Q: What does r²SCAN give for BaAu₈Zn₄ (I4/mmm)?
A: The formation energy from the elements is -0.3 eV atom⁻¹.

Q: What does r²SCAN give for Sr2AgGa4Sn3 (P-4m2)?
A: The formation energy from the elements is -0.3 eV atom⁻¹.

Task: estimate the r2SCAN+rVV10 result for Sc3BiSb2 (Immm).
Answer: formation energy from the elements -1.0 eV atom⁻¹

Q: What does r²SCAN give for La₅Au₂Bi (I4/mcm)?
A: The formation energy from the elements is -0.8 eV atom⁻¹.

Task: estimate the r²SCAN result for LaZn₂In (Pmma).
Answer: formation energy from the elements -0.5 eV atom⁻¹

Task: estimate the r²SCAN result for Y3Pd2AuIn3 (P-62m).
Answer: formation energy from the elements -0.9 eV atom⁻¹

Task: estimate the r²SCAN result for Ca₄Ni (Pm3̄m).
Answer: formation energy from the elements 0.0 eV atom⁻¹

Q: What does r²SCAN give for Mg₃AgZn₈ (P3m1)?
A: The formation energy from the elements is -0.1 eV atom⁻¹.

Q: What does r²SCAN give for EuSi(PO₄)₂ (C2/m)?
A: The formation energy from the elements is -2.8 eV atom⁻¹.

Q: What does r²SCAN give for ScZrAl₂ (Cmmm)?
A: The formation energy from the elements is -0.5 eV atom⁻¹.

Task: estimate the r²SCAN result for Bi₂ZnS₄ (C2/m).
Answer: formation energy from the elements -0.5 eV atom⁻¹

Q: What does r²SCAN give for HfTaW₁₄ (Cmmm)?
A: The formation energy from the elements is 0.0 eV atom⁻¹.

Q: What does r2SCAN+rVV10 give for Cs2RbTl3Br6 (C2/m)?
A: The formation energy from the elements is -1.5 eV atom⁻¹.

Q: What does r2SCAN+U give for K₂PbPuCl₈ (P2/m)?
A: The formation energy from the elements is -1.9 eV atom⁻¹.

Task: estimate the r²SCAN result for AgPu(SO4)2 (C2/m).
Answer: formation energy from the elements -1.8 eV atom⁻¹

Q: What does r²SCAN give for Ti2Cu4GaAl (P4/mmm)?
A: The formation energy from the elements is -0.3 eV atom⁻¹.